| Crystal | Symmetry | System | Functional | Result |
|---|---|---|---|---|
| SSeTl | P21/c, #14 | at 6 GPa | rev-vdW-DF2 | distance from S to its farthest first-shell neighbor 2.571 Å |
| ordered Cd0.125Hg0.375Mg0.5S0.25Se0.75 | Cm, #8 | -2% uniaxial strain along [010] | HSE06 hybrid DFT | distance from S to its farthest first-shell neighbor 2.591 Å; strain averaged over the two transverse directions 0.679 % |
| Pb2S3 | P21/c, #14 | at 1 GPa | r2SCAN meta-GGA | distance from S to its farthest first-shell neighbor 3.300 Å; relative volume change -2.207 % |
| As2SSe2 | C2/m | at 1 GPa | r2SCAN+D3(BJ) | distance from S to its farthest first-shell neighbor 2.533 Å; relative volume change -4.042 % |